Simulation summary

At the r2SCAN meta-GGA level, tetragonal YIr2P2 (P4/nmm) shows a lattice constant a of 4.109 Å, a lattice constant c of 9.503 Å, a density of 11.08 g/cm³, a mean distance to the nearest neighbour of 2.503 Å and a shortest distance between two atoms of 2.325 Å. According to r2SCAN meta-GGA, Mn substituting for Ni in Heusler LiNi2Ge (Fm-3m) (1 in 16) has a lattice constant a of 5.647 Å, a mean distance from the doped site to its 8 nearest neighbours of 2.523 Å and a change in volume per atom of 1.641 %.